DFT (r2SCAN) run on Ti-for-Si substitution at the Σ5 (310)[001] STGB of fluorite NiSi2, preferred segregation site, areal solute density 1/0.92 nm⁻² finished: r_min(Ti–Si) measured from the solute = 2.44 angstrom, r_min(Ti–Ni) measured from the solute = 2.64 angstrom, atoms-in-molecules (AIM) charge of the Ti solute atom = 1.30 e, Voronoi volume of the Ti solute = 13.1 Å^3